Computed values

optB88-vdW//rev-vdW-DF2 run on Ti(NH3)I3* dissociation to Ti(NH3)I2* + I* on the TiN(100) surface exposing both N and Ti (remark: the same calculation in rev-vdW-DF2 missed its lab check; the top lies below the separated reactants or products) finished: E_TS − E_IS, with the adsorbed reactant as initial state = 0.55 eV
optB88-vdW//rev-vdW-DF2 run on reaction IrO(MeCp)* → Ir(MeCp)* + O* on Ir(211) (remark: the same calculation in rev-vdW-DF2 missed its lab check) finished: E_TS − E_IS, with the adsorbed reactant as initial state = 0.34 eV
r2SCAN+rVV10//rev-vdW-DF2 run on the reaction BBB* → B2* + B* on Al-terminated Al3Ta(110) (remark: the same calculation in rev-vdW-DF2 missed its lab check) finished: E_TS − E_IS, with the adsorbed reactant as initial state = 1.80 eV
RPBE//rev-vdW-DF2 run on the reaction CH3CH* → CH3* + CH* on Al/Rh-terminated RhAl(110) finished: E_TS − E_IS, with the adsorbed reactant as initial state = 1.37 eV
rev-vdW-DF2 run on CH2CCHCCH* dissociation to CHCCHCCH* + H* on the CoAl(110) surface exposing both Al and Co (remark: this method missed its lab check) finished: E_TS − E_IS, with the adsorbed reactant as initial state = 0.42 eV, E_TS relative to the gas-phase reactant = -4.01 eV
r2SCAN+rVV10//rev-vdW-DF2 run on O-transfer step from adsorbed HCOOH to the Ru(0001) surface, HCOOH* → CHOH* + O* (remark: the same calculation in rev-vdW-DF2 missed its lab check) finished: E_TS − E_IS, with the adsorbed reactant as initial state = 0.55 eV, E_TS relative to the gas-phase reactant = -0.47 eV
optB88-vdW//rev-vdW-DF2 run on I-transfer step from adsorbed WOI to the W(110) surface, WOI* → WO* + I* (remark: the same calculation in rev-vdW-DF2 missed its lab check; the top lies below the separated reactants or products) finished: E_TS − E_IS, with the adsorbed reactant as initial state = 0.29 eV
RPBE//rev-vdW-DF2 run on surface reaction Al(CH3)ClI_ads → AlClI_ads + CH3_ads on Al3Ti(110), Al termination finished: E_TS − E_IS, with the adsorbed reactant as initial state = 0.37 eV, E_TS relative to the gas-phase reactant = -0.62 eV
optB88-vdW//rev-vdW-DF2 run on the reaction ScCl* → Sc* + Cl* on Al/Sc-terminated Al3Sc(111) precovered with 13.8 Al per nm², 1.16 nm² cell (remark: the same calculation in rev-vdW-DF2 missed its lab check on clean surfaces' barriers) finished: E_TS − E_IS, with the adsorbed reactant as initial state = 1.30 eV, E_TS − E(separately adsorbed products) = 0.09 eV, transition-state energy relative to that on the clean surface, both referenced to the gas phase = 0.69 eV
RPBE//rev-vdW-DF2 run on the reaction BBB* → B2* + B* on Al-terminated θ-CuAl2(001) (remark: the saddle has no imaginary mode on a rigid slab) finished: E_TS − E_IS, with the adsorbed reactant as initial state = 0.64 eV
r2SCAN+rVV10//rev-vdW-DF2 run on surface reaction Ir(cyclo[CCHCHCHCH])(CO)2(ads) → Ir(CO)2(ads) + cyclo[CCHCHCHCH](ads) on IrAl(110) with Al/Ir termination (remark: the same calculation in rev-vdW-DF2 missed its lab check) finished: E_TS − E_IS, with the adsorbed reactant as initial state = 1.16 eV
optB88-vdW//rev-vdW-DF2 run on SiCl2I2* dissociation to SiCl2I* + I* on the NiSi(111) surface exposing both Ni and Si (remark: the same calculation in rev-vdW-DF2 missed its lab check) finished: E_TS − E_IS, with the adsorbed reactant as initial state = 0.10 eV, E_TS relative to the gas-phase reactant = -0.68 eV
r2SCAN+rVV10//rev-vdW-DF2 run on reaction Rh(acac)(CO)2* → Rh(acac)(CO)* + CO* on Rh(111) precovered with 3.8 NH per nm², 1.57 nm² cell, acac: acetylacetonate (remark: the same calculation in rev-vdW-DF2 missed its lab check on clean surfaces' barriers; the slab's lower magnetic state isn't used) finished: E_TS − E_IS, with the adsorbed reactant as initial state = 0.42 eV, E_TS relative to the gas-phase reactant = -3.04 eV, transition-state energy relative to that on the clean surface, both referenced to the gas phase = 0.67 eV
optB88-vdW//rev-vdW-DF2 run on the reaction SiClF3* → SiClF2* + F* on Si-terminated Mo3Si(110) (remark: the same calculation in rev-vdW-DF2 missed its lab check) finished: E_TS − E_IS, with the adsorbed reactant as initial state = 0.66 eV, E_TS relative to the gas-phase reactant = 0.30 eV
optB88-vdW//rev-vdW-DF2 run on the reaction NH3* → NH2* + H* on Co/Si-terminated CoSi(100) (remark: the same calculation in rev-vdW-DF2 missed its lab check) finished: E_TS − E_IS, with the adsorbed reactant as initial state = 1.24 eV, E_TS relative to the gas-phase reactant = 0.02 eV
RPBE//rev-vdW-DF2 run on the reaction C2H2* → 2 CH* on Si-terminated tetragonal MoSi2(112) precovered with 7.3 Si per nm², 1.24 nm² cell (remark: the surface itself rearranges; the layer rearranges into a lower form than its reference; the barrier may be too high, as the path starts above the reactants' lowest state; counts from the reactant's rearranged layer; the top may be too high, as its layer is in a higher form than the reactant's; the search may have missed a lower arrangement of the layer) finished: E_TS − E_IS, with the adsorbed reactant as initial state = 2.03 eV
optB88-vdW//rev-vdW-DF2 run on reaction Mo(Cp)* → Mo* + (Cp)* on Mo(110) (remark: the same calculation in rev-vdW-DF2 missed its lab check) finished: E_TS − E_IS, with the adsorbed reactant as initial state = 0.11 eV
rev-vdW-DF2 run on splitting of surface-bound Ir(CH2CHCH2) into one iridium adatom and adsorbed CH2CHCH2 on the silicon-terminated (011) face of IrSi (unit-cell edges b < a < c) (remark: this method missed its lab check; the surface itself rearranges; the barrier may be far too high, as the path may not begin at the reactant's lowest pose) finished: E_TS − E_IS, with the adsorbed reactant as initial state = 1.58 eV
RPBE//rev-vdW-DF2 run on decomposition of adsorbed BHN(C(CH3)(NCH3))(CH3) to adsorbed N,N'-dimethylacetamidinate and adsorbed BH over Ni(111), Me-amd: N,N'-dimethylacetamidinate finished: E_TS − E_IS, with the adsorbed reactant as initial state = 1.09 eV
rev-vdW-DF2 run on SiCl4* dissociation to SiCl3* + Cl* over Si-terminated HfSi(210) (lattice constants b < c < a) (remark: this method missed its lab check; the saddle is mainly another motion than the bond's breaking) finished: E_TS − E_IS, with the adsorbed reactant as initial state = 0.23 eV, E_TS relative to the gas-phase reactant = -0.41 eV
RPBE//rev-vdW-DF2 run on the reaction SiCl3F* → SiCl3* + F* on Si-terminated MnP-type RhSi(011) (axes b < a < c) (remark: further bonds break past the saddle; the reactant is unbound in this method, so this means little) finished: E_TS − E_IS, with the adsorbed reactant as initial state = 1.26 eV
r2SCAN+rVV10//rev-vdW-DF2 run on reaction AlH2(dmap)* → AlH(dmap)* + H* on Al/Ni-terminated NiAl(110), dmap: 1-dimethylamino-2-propoxide (remark: the same calculation in rev-vdW-DF2 missed its lab check; the top lies below the separated reactants or products) finished: E_TS − E_IS, with the adsorbed reactant as initial state = -0.08 eV, E_TS relative to the gas-phase reactant = -2.59 eV
optB88-vdW//rev-vdW-DF2 run on the reaction CH2CH* → C2H2* + H* on Si-terminated TiSi(210) (axes b < c < a) (remark: the same calculation in rev-vdW-DF2 missed its lab check) finished: E_TS − E_IS, with the adsorbed reactant as initial state = 0.84 eV
r2SCAN+rVV10//rev-vdW-DF2 run on cyclo[CH(SiCl2)CHCHCHCH](ads) → Cp(ads) + SiCl2(ads) on the Si-terminated (111) surface of C54-TiSi2 (remark: the same calculation in rev-vdW-DF2 missed its lab check) finished: E_TS − E_IS, with the adsorbed reactant as initial state = 0.42 eV
r2SCAN+rVV10//rev-vdW-DF2 run on surface reaction SiBrN(CH3)2_ads → N(CH3)2_ads + SiBr_ads on TaSi2(10-12), Si termination (remark: the same calculation in rev-vdW-DF2 missed its lab check) finished: E_TS − E_IS, with the adsorbed reactant as initial state = 0.47 eV
rev-vdW-DF2 run on reaction Ru(Me-amd)* → Ru* + Me-amd* on Al-terminated RuAl(100), Me-amd: N,N'-dimethylacetamidinate (remark: this method missed its lab check) finished: E_TS − E_IS, with the adsorbed reactant as initial state = 0.46 eV
RPBE//rev-vdW-DF2 run on the reaction HCN* → CH* + N* on Si-terminated NbSi2(10-12) (remark: the barrier may be far too high, as the path may not begin at the reactant's lowest pose) finished: E_TS − E_IS, with the adsorbed reactant as initial state = 0.95 eV, E_TS relative to the gas-phase reactant = -0.42 eV
r2SCAN+rVV10//rev-vdW-DF2 run on reaction Mo(HN(CH3)2)(N(CH3)2)2N* → Mo(N(CH3)2)2N* + HN(CH3)2* on Mo/N-terminated β-Mo2N(001) (remark: the same calculation in rev-vdW-DF2 missed its lab check; only an estimate, as no saddle converged) finished: E_TS − E_IS, with the adsorbed reactant as initial state = 1.36 eV
r2SCAN+rVV10//rev-vdW-DF2 run on elementary step H2O* → OH* + H* on the Si-terminated (011) surface of PtSi (axes b < a < c) (remark: the same calculation in rev-vdW-DF2 missed its lab check) finished: E_TS − E_IS, with the adsorbed reactant as initial state = 0.31 eV, E_TS relative to the gas-phase reactant = -0.40 eV
RPBE//rev-vdW-DF2 run on the reaction CH3CHNHCH3* → CH3CNHCH3* + H* on Ni-terminated δ-Ni2Si(100) (axes b < a < c) finished: E_TS − E_IS, with the adsorbed reactant as initial state = 0.73 eV
rev-vdW-DF2 run on CH2NH2* dissociation to CH2NH* + H* on the CoSi2(110) surface exposing both Co and Si (remark: this method missed its lab check) finished: E_TS − E_IS, with the adsorbed reactant as initial state = 0.82 eV
rev-vdW-DF2 run on scission of a ring bond in cyclo[C(CHC)CHCHCHCH]*, yielding CHCHC(CHC)CHCH*, on Co(0001) (remark: this method missed its lab check) finished: E_TS − E_IS, with the adsorbed reactant as initial state = 0.84 eV